First-principles data

* BaTi2AlO6 (Cm), +2% uniaxial strain along [001]: HSE06 maximum site-projected spin moment 0.884 μB
* Mg₂V₃O₈ (C2/m), +3% biaxial strain parallel to (001): WC maximum site-projected spin moment 0.780 μB
* Cr2Ti3O8 (C2/m): r²SCAN (remark: doubtful: the cells may be in different spin or electronic states, so their differences needn't come from the stated change) maximum site-projected spin moment 2.787 μB
* VAu₃ (P6₃/mmc): HSE06 maximum site-projected spin moment 2.736 μB
* NiZrO₃ (R3̄): PBEsol maximum site-projected spin moment 1.517 μB
* C₁₄H₁₀Cl₄FeO₂S₇ (P1̄), at 4 gigapascals: r2SCAN+D3(BJ)+SOC maximum site-projected spin moment 3.859 μB, maximum absolute site-resolved orbital moment m_orb 0.025 μB
* KMn₂S₂ (I4/mmm): LDA (remark: doubtful: the result may owe much to the strain of another method's geometry) maximum site-projected spin moment 1.965 μB
* Fe₄Pt (I4/m), uud state: PBEsol+SOC maximum site-projected spin moment 2.519 μB, maximum absolute site-resolved orbital moment m_orb 0.054 μB, energy referenced to the calculation started from parallel spins 236.5 meV per Fe atom
* Ni₇CuN₂ (P4/mmm), same cell size and shape as Mn₇CuN₂: HSE06 maximum site-projected spin moment 1.039 μB
* NpSO5, sheet, +2.4% biaxial strain in its plane: PBEsol+U maximum site-projected spin moment 0.784 μB
* BeMn₃Te₄ (P4̄m2): HSE06 maximum site-projected spin moment 4.469 μB
* C7H7Cl2CuN7 (P-1), at 1.5 GPa: r²SCAN maximum site-projected spin moment 0.592 μB
* AlNiO₃ (R3c): HSE12s maximum site-projected spin moment 1.355 μB
* LaFe₃Sn₆ (Pmmn): PBE maximum site-projected spin moment 1.600 μB
* NdSCl (P4/nmm): HSE06+SOC maximum site-projected spin moment 2.798 μB, maximum absolute site-resolved orbital moment m_orb 2.435 μB
* ordered VSnS₃.₅Se₀.₅ (P3m1), same cell size and shape as Nb₂Sn₂S₇Se: r2SCAN+rVV10 maximum site-projected spin moment 1.304 μB
* ScVO₃ (Pnma), +0.5% axial strain in the [010] direction: r²SCAN maximum site-projected spin moment 1.592 μB, strain energy 0.163 meV/atom, uniaxial stress (+ tensile, − compressive) 0.978 GPa
* H₆NiO₃F₃ (R3m): PBEsol (remark: doubtful) maximum site-projected spin moment 0.779 μB
* Tl4MnSnF12 (R-3m), at 6 GPa: PBEsol+U maximum site-projected spin moment 2.914 μB
* FeNi₂Se₄ (C2/m), uud state: HSE06 maximum site-projected spin moment 2.856 μB
* FeZnZr₂O₆ (R3): PBEsol maximum site-projected spin moment 3.495 μB
* Hf₃VRh₄ (I4/mmm), same cell size and shape as Nb₃VRh₄: HISS (remark: doubtful) maximum site-projected spin moment 2.506 μB
* KCdCrBr₆ (P312): CAM-B3LYP maximum site-projected spin moment 2.989 μB
* TaMnIr₆ (P4/mmm), uud state: LDA maximum site-projected spin moment 2.699 μB
* TiFe₂Al (P4/mmm): HSE06 (remark: doubtful) maximum site-projected spin moment 2.200 μB
* Y2MnZrS6 (R3), -1.6% biaxial strain in the (10-10) plane: r²SCAN maximum site-projected spin moment 4.391 μB, strain energy 3.678 meV/atom, mean in-plane stress σ∥ (positive = tensile) -1.563 GPa
* Sr₃HfTiMnO₉ (P3m1): mTASK maximum site-projected spin moment 3.107 μB
* BaCoC₂O₆ (R3̄m), (101̄0)-layered antiferromagnetic order: r2SCAN+rVV10 maximum site-projected spin moment 2.656 μB
* MnAlSn (P4/nmm), ++−− spin pattern: LDA maximum site-projected spin moment 1.610 μB, energy relative to the solution from a ferromagnetic initial guess 48.61 meV per Mn atom
* C10H22MnN4O16P4 (P-1): SOGGA maximum site-projected spin moment 4.516 μB
* C₄H₁₂CuN₂O₄ (P2₁/c), at 2 gigapascals: PBEsol+U+SOC maximum site-projected spin moment 0.637 μB, maximum absolute site-resolved orbital moment m_orb 0.038 μB
* RhMnNi₂Se₈ (C2/m), at 4 gigapascals: sX-LDA (remark: not the ground state; doubtful) maximum site-projected spin moment 4.321 μB